With DFT (r2SCAN), we obtain for the (100) facet of tetragonal Pt-Ni-Ga compound Pt4Ni3Ga [I4/mmm] (5.8 Å film) a D(E) averaged from about 0.2 eV below to about 0.2 eV above E_F of 0.837 states/eV per atom, a spin polarization near E_F of -54.55 % and a maximum local spin moment of 1.099 μ_B.
With DFT (r2SCAN), we obtain for Cd incorporated on the Hf sublattice (CdHf) in AlB2-type hafnium diboride (1 in 8) a length of lattice vector a of 3.130 Å, a c of 3.548 Å, an average distance from the dopant site to its 12 nearest neighbors of 2.570 Å and a change in cell volume per atom of 1.559 %.
Calculations on tetragonal Cr-Pt compound CrPt5 [P4/mmm] with PET-OMat-S (machine-learned potential) yield an elastic stiffness constant C44 of 81.17 GPa, a polycrystalline Poisson's ratio ν (Hill average) of 0.345, a longitudinal sound velocity v_l (polycrystalline) of 4.102 km/s, a transverse sound velocity v_t of the polycrystalline aggregate of 1.995 km/s and a Debye temperature from elastic constants of 271.0 K.
With hybrid DFT (HSE06), we obtain for tetragonal AgCu2I4 (silver copper iodide) [I-4] a D(E) averaged from about 0.4 eV below to about 0.4 eV above E_F of 0.620 states/eV per atom.
Calculations on the (101) surface of FeRh3Al2 [P4/mmm] (8.4 Å film) with DFT (PBEsol) yield a surface energy σ of 2.68 J/m².
With PET-OMat-S (machine-learned potential), we obtain for Ga incorporated on the B sublattice (GaB) (next to 2 As and 2 Sb) in orthorhombic B5P2As2Sb [Imm2] (1 in 25) a substitution energy of 1.16 eV.
With DFT (r2SCAN), we obtain for Ni incorporated on the Cu sublattice (NiCu) in tetragonal ZrCuGe (zirconium copper germanide) [P4/nmm] (1 in 8) a D(E) averaged from about 0.4 eV below to about 0.4 eV above E_F of 0.388 states/eV per atom.
Calculations on a two-dimensional crystal of monoclinic diindium pentatelluride [C2/m] (2 layers) with HISS yield an IP of 5.53 eV.
With MS-B86bl, we obtain for the (010) facet of orthorhombic MgOsO4 (magnesium osmium oxide) [Cmmm] (13.0 Å film) a surface energy σ of 0.57 J/m².
Calculations on a (0001) film of Mn2Bi3 (about 9 Å thick, with Cr for the outermost Mn) with hybrid DFT (HSE06) yield a theoretical E_g of 0.00 eV.
With hybrid DFT (HSE06), we obtain for the neutral Ru vacancy (VRu) (11-fold site) in hexagonal MgRu6As4 (magnesium ruthenium arsenide) [P-6m2] (33-atom cell, from the pure elements) (remark: doubtful: it includes the strain energy of another functional's geometry) a formation energy E_f of 1.34 eV.
Calculations on Lu incorporated on the Ba sublattice (LuBa) in triclinic Ba2LaRuO6 (barium lanthanum ruthenium oxide) [P-1] (1 in 6) with r2SCAN+rVV10 (remark: not the ground state; doubtful: it includes the strain energy of another functional's geometry) yield a substitution energy of -0.22 eV.
With BEEF-vdW, we obtain for Bi substituting for Si (site 1 of 2) in FeSi2 [Cmce] (1 in 16) (remark: doubtful: the moment doesn't fit the electron count, so bands are partly filled on this k-mesh) a theoretical E_LUMO − E_HOMO of 0.000 eV.
With DFT-LDA, we obtain for the neutral Se vacancy (VSe) in hexagonal SnSSe [P63mc] (24-atom cell, from the pure elements) a formation energy E_f of 1.35 eV.
With DFT (r2SCAN), we obtain for As incorporated on the Cu sublattice (AsCu) in trigonal Cu-Al compound Cu2Al3 [P-3m1] (1 in 12) a D(E) averaged from about 0.4 eV below to about 0.4 eV above E_F of 0.252 states/eV per atom.
Calculations on a sheet of Fe2Ga2S5 [P-3m1] (1 layer) with hybrid DFT (HSE06) (remark: not the ground state) yield a theoretical E_g of 1.78 eV.
Calculations on neutral Cu on the Ag site (CuAg) in rhombohedral Sc-Ag-Cu-Al compound Sc4AgCu2Al [R-3m] (32-atom cell) with DFT (r2SCAN) yield a D(E) averaged from about 0.4 eV below to about 0.4 eV above E_F of 0.722 states/eV per atom.
Calculations on tetragonal Ta-Mo compound Ta2Mo3 [P4/mmm] with r2SCAN+SOC (remark: doubtful: it includes the strain energy of another functional's geometry) yield a ΔH_f of -0.18 eV/atom.
With DFT (PBEsol), we obtain for Ni substituting for Ir in Y2IrRh [Fm-3m] (1 in 8) a substitution energy of 0.89 eV.
Calculations on a neutral N-on-C antisite in Ti3HfCN3 [Pm-3m] (32-atom cell, from the pure elements) with r2SCAN+SOC yield a formation energy E_f of -1.54 eV.
With DFT (PBEsol), we obtain for tetragonal Ru-Ir-Co compound RuIrCo [I4mm] a D(E) averaged from about 0.4 eV below to about 0.4 eV above E_F of 1.222 states/eV per atom, a spin polarization near E_F of -4.02 % and a maximum local spin moment of 1.047 μ_B.
Calculations on the (100) facet of orthorhombic Ba-Mg-Ga compound BaMg5Ga2 [Immm] (11.2 Å film) with optB88-vdW yield a D(E) averaged from about 0.2 eV below to about 0.2 eV above E_F of 0.498 states/eV per atom.
Calculations on the (11-20) facet of trigonal SrZnBiH (strontium zinc bismuth hydride) [P3m1] (11.2 Å film) with HSE12 yield an electron affinity χ of 2.76 eV.
With DFT-LDA, we obtain for the neutral Se vacancy (VSe) (site 2 of 2) in monoclinic scandium(III) selenide [C2/c] (30-atom cell) (remark: doubtful: the moment doesn't fit the electron count, so bands are partly filled on this k-mesh) a theoretical maximum gap around the Fermi energy of 0.748 eV and a theoretical E_LUMO − E_HOMO of 0.000 eV. In the lab, undoped Sc2Se3 (Fddd) shows a band gap of 2.13 eV.
Calculations on Mo substituting for W (next to 8 V) in V5W4 [P-3m1] (1 in 16) with DFT (r2SCAN) yield a length of lattice vector a of 4.330 Å, a c of 7.938 Å, an average distance from the dopant site to its 8 nearest neighbors of 2.644 Å and a change in cell volume per atom of -0.051 %.
Calculations on hexagonal Mg-La-Pd-In compound Mg3La3PdIn2 [P-62m] with hybrid DFT (HSE06) yield a D(E) averaged from about 0.2 eV below to about 0.2 eV above E_F of 0.689 states/eV per atom.
Calculations on S incorporated on the Te sublattice (STe) (site 1 of 2) in monoclinic ordered CdSe0.6Te0.4 [Cm] (1 in 6) with DFT (PBEsol) yield a substitution energy of -0.59 eV.
With hybrid DFT (HSE06), we obtain for A-type Lu2O3 [P-3m1] a Voigt–Reuss–Hill shear modulus of 46.78 GPa, an aggregate Young's modulus Y (VRH) of 128.0 GPa, an elastic stiffness constant C11 of 276.8 GPa, an elastic stiffness constant C12 of 156.8 GPa, an elastic stiffness constant C13 of 106.8 GPa and an elastic stiffness constant C33 of 200.1 GPa. In the lab, Lu2O3 (Ia-3) shows a Young's modulus of 204 GPa. In the lab, Lu2O3 (Mn2O3 type, Ia-3) shows a shear modulus of 69.31 GPa (polycrystal, 293 K, 96% dense, resonance).
Calculations on the (010) surface of LaCoN3 [C2/m] (4.0 Å film) with BLYP yield a theoretical E_g of 0.49 eV.
With hybrid DFT (HSE06), we obtain for the (100) facet of orthorhombic Ba2HgSbBi [Cmc21] (4.9 Å film) a theoretical E_g of 1.38 eV.
With MACE-MPA-0 (machine-learned potential), we obtain for tetragonal Ta4Cr3WN4 (tantalum chromium tungsten nitride) [I4mm] a Voigt–Reuss–Hill shear modulus of 112.1 GPa, an aggregate Young's modulus Y (VRH) of 296.3 GPa, a highest Γ-point phonon frequency of the simulation cell of 440.6 cm^-1, a formation energy referenced to the P4/nmm phases of TaCrN and TaWN of 1.222 meV per atom, a polycrystalline Poisson's ratio ν (Hill average) of 0.322 and a longitudinal sound velocity v_l (polycrystalline) of 5.607 km/s.
With hybrid DFT (HSE06), we obtain for Zr substituting for Ti in MgTiCu4 [F-43m] (1 in 4) a D(E) averaged from about 0.4 eV below to about 0.4 eV above E_F of 0.436 states/eV per atom.